Computed values

[ωB97X-D3(BJ)] transition structure for gas-phase silyl-group transfer between AlH(CH3)2 and SiH4 to form AlH(SiH3)(CH3) and CH4, via the spin-singlet route: H-C distance (forming bond) = 1.51 Å, H-C Mayer bond order (forming bond) = 0.32
[transition-state theory on optB88-vdW//r²SCAN+rVV10] amorphous SiO2 surface with an OH density of 4.1 nm⁻², tetrakis(dimethylamido)hafnium adsorbed on a full inhibitor layer of methanesulfonic acid (bound by MeSO3H + OH* → CH3SO3* + H2O; 3.4 per nm²), less one molecule per cell,, 1.45 nm² supercell (remark: not checked against measurements; one patch of a glass that a learned potential made; the slab has a lower form; with estimated vibrations): log10 of the rate constant of molecular desorption in s⁻¹ (150 °C) = 12.2